With HSE06+D3, we obtain for a two-dimensional structure of Bi2I2STe in No. 6 (1L) (remark: doubtful) an E_vac − E_CBM of 4.5 eV.

With HISS, we obtain for Sn_Ge⁰ (site 3 of 11) in Ge11Si2Sn3 in No. 156 (supercell of 48 atoms) a calculated E_gap (HOMO-LUMO) of 0.070 eV.